DFT results

crystal; space group; system; theory; remark; substitutional energy [eV]
D022 VAl3; -; Re on the Al site (site 2 of 2), substituted fraction x = 1/27; DFT-HSE06; -; 1.8
CsYIn2Cl6; R3; Hg on the In site (site 2 of 2), substituted fraction x = 1/6; MACE-MPA-0 (machine-learned potential); -; 0.9
RbHS; R3m; K on the Rb site, substituted fraction x = 1/12; DFT-PBEsol; -; 0.0
ramsdellite TiO2; Pnma; Ce on the Ti site, substituted fraction x = 1/8; DFT-r2SCAN; -; 0.3
tetragonal YC2; -; Na on the Y site, substituted fraction x = 1/8; r²SCAN+D3(BJ); -; 2.8
FeGa3; P4_2/mnm; Hf on the Ga site (2-fold site), substituted fraction x = 1/24; r²SCAN+rVV10; doubtful; 0.5
ordered GeS0.125Se0.375Te0.5; Pm; Bi on the Te site (site 4 of 4), substituted fraction x = 1/8; DFT (LDA); doubtful: it includes the strain energy of another functional's geometry; 1.0
Cu2HgSiSe2Te2; C2; As on the Se site, substituted fraction x = 1/8; DFT-r2SCAN; -; 0.9